First-principles data

r2SCAN+rVV10 run on GaCuAgBS4 (space group I-4, #82) finished: E_f = -0.53 eV per atom
r2SCAN run on Ho5Os4Ge10 (space group P4/mbm) finished: ρ = 10.61 g/cc, energy relative to competing phases = -6 meV/atom, density of states at the Fermi level = 0.51 per eV per atom